Calculated properties

## w-AlN, Zn_{Al}-Zr_{Al} associate, charge +1, spin 1/2, about Cs symmetry, nucleus: Al with 4 N at 1.87 to 1.90 Å, 1.9 Å from the atom with the most spin, mean of 2 alike
DD-PBE0 on HSE06 geometries results
remark: the isotropic part lacks core polarization
a_iso(²⁷Al): -23.8 MHz
²⁷Al anisotropic hyperfine constant b (A∥ = a + 2b): 0.99 MHz

## sapphire (Al2O3), Ni_{i}, charge -1, spin 1/2, about C1 symmetry, nucleus: Al with 6 O at 1.91 to 2.01 Å and 1 Ni at 2.22 Å, 2.22 Å from the atom with the most spin
PBEsol on HSE06 geometries results
remark: this charge is never the stable one; the isotropic part lacks core polarization
a_iso(²⁷Al): 147 MHz
²⁷Al anisotropic hyperfine constant b (A∥ = a + 2b): 5.09 MHz